Computed values

Task: estimate the r²SCAN result for vacancy-mediated Y diffusion in trinickel silicide [Pm-3m] (Ni-site substitutional–vacancy pair, vacancy also on the Ni site).
Answer: Q<sub>B</sub>(Y, TS) from Bader charge analysis 1.42 e, Y magnetic moment at the saddle point 0 μ_B, relaxation volume ΔV<sub>rel</sub> at the transition state 15.7 Å3, closest Y-Ni contact in the saddle-point configuration 2.52 Å and closest Y-Si contact in the saddle-point configuration 2.73 Å

Task: estimate the r²SCAN result for the O<sub>i</sub>-Hf<sub>Y</sub> complex in cubic yttrium oxide [Ia-3] (charge +1, on the Y site with 6 O at 2.25 to 2.33 Å, atom: Y with 7 O at 2.24 to 2.51 Å, 2.5 Å from the defect).
Answer: ground-state partial charge on yttrium from Bader analysis 2.22 e and defect-induced change in the Bader charge on yttrium 0.02 e

Task: estimate the r²SCAN result for the Y<sub>La</sub>-Hf<sub>La</sub> complex in hexagonal lanthanum oxide (charge +1, on the O site with 4 La at 2.37 to 2.45 Å, atom: Y with 7 O at 2.24 to 2.60 Å, part of the defect).
Answer: ground-state partial charge on yttrium from Bader analysis 2.21 e

Task: estimate the r²SCAN result for the Y<sub>Zr</sub> defect in zirconium nitride [Fm-3m].
Answer: Y Bader charge 1.80 e, atomic magnetic moment of yttrium 0 μ_B and d<sub>min</sub>(Y-N) 2.35 Å